Computed values

formula, space group, theory, remark, bulk modulus K [GPa]
MgCd3Ga5, Fmm2, PBEsol, -, 57
KBiSe2, R3m, MACE-MPA-0 (machine-learned potential), -, 31
RhCo3Ni2, P3m1, PBEsol, -, 241
MoBiF6, R-3, PET-OMat-S (machine-learned potential), doubtful: it relaxed to a cell whose proportions differ from the given one's by over 8%, 6
Rb2K2Cd2SnSi, Amm2, SOGGA, -, 16
CoNiInSb, P21, MACE-MPA-0 (machine-learned potential), -, 109
PdAu4, I4/m, EAM (force field), -, 172
MgCd3O4, Pmmm, PBEsol, -, 148
TiRu2Pt2Al3, P4mm, PET-OMat-S (machine-learned potential), -, 192
Rb2NaP, P63/mmc, BLYP, -, 13
V4CrMn, P4/mmm, PBEsol, -, 231
Pd2Pt7AuAg, Cm, EAM (force field), -, 257